DFT results

| formula | space group | system | theory | remark | density of states within about 0.4 eV of the Fermi level [states/eV per atom] |
|---|---|---|---|---|---|
| RhCu7 | Fm-3m | - | LDA | doubtful: the k-mesh, or the interpolation on it, may be too coarse | 0.487 |
| LaYPS | R3m | - | PBEsol | - | 0.349 |
| CrB4 | Immm | - | LDA | - | 0.140 |
| MgAuAg3 | C2/c | - | r2SCAN+D4+SOC | - | 0.262 |
| Ca6O5F | C2/m | - | r2SCAN+D3(BJ) | - | 0.176 |
| TaNb2WS8 | R3m | - | HSEsol | - | 0.441 |
| Pd2AuAgSn4 | P2/m | - | r2SCAN | - | 0.349 |
| HfRhPtAl | I-4m2 | Ta_Hf, 1 in 8 | PBEsol | - | 0.441 |
| Cr | Pm-3n | Nb_Cr (14-fold site), 1 in 32 | PBEsol | - | 0.818 |
| TiNiSi4 | C2/m | neutral Ni_Ti, 36-atom cell | HSEsol | - | 0.261 |
| Zr3Co2Ga4 | P-6 | Ir_Co (next to 3 Ga and 6 Zr), 1 in 6 | HSE06 | - | 0.339 |
| Hf6O | C2/m | S_O, 1 in 4 | r2SCAN+rVV10 | - | 0.575 |